Simulation summary

Task: estimate the r²SCAN result for Na2BiF6 (P42/mnm).
Answer: fraction of bismuth s states at the valence band edge 31 %

Task: estimate the r²SCAN+rVV10 result for GdBiSe3 (R3m).
Answer: fraction of bismuth s states at the valence band edge 7 %

Task: estimate the r²SCAN+rVV10 result for Bi2Se3 (Fddd).
Answer: fraction of bismuth s states at the valence band edge 12 %